Computed values

At the GGA-PBEsol level, Fe4Co2PtNi in Amm2 (-3.6% uniaxial strain along [100], other dimensions held) shows a N(E) within ~0.2 eV of EF of 0.803 states/eV per atom, a DOS spin polarization near EF of -50.23 %, a largest local magnetic moment (spin contribution) of 2.627 μ_B and a uniaxial stress σ (positive in tension) of -12.08 GPa.
At the SCAN level, Pb₃HgVP₄ (lead mercury vanadium phosphide) in P4̄3m, cubic (under 8 GPa pressure) (remark: doubtful) shows a N(E) within ~0.2 eV of EF of 0.453 states/eV per atom.
At the rev-vdW-DF2 level, Ge₂VSbTe₅ in P3m1, trigonal ([112̄0] axis strained uniaxially by +1%) shows a N(E) within ~0.2 eV of EF of 0.445 states/eV per atom, a DOS spin polarization near EF of 90.19 %, a largest local magnetic moment (spin contribution) of 2.110 μ_B, an E_strained − E_unstrained of 0.486 meV/atom and a uniaxial stress σ (positive in tension) of 0.588 GPa.
At the LDA+U level, V₂O₂Te in I4₁md, tetragonal shows a N(E) within ~0.2 eV of EF of 0.357 states/eV per atom, a DOS spin polarization near EF of 70.93 % and a largest local magnetic moment (spin contribution) of 1.877 μ_B.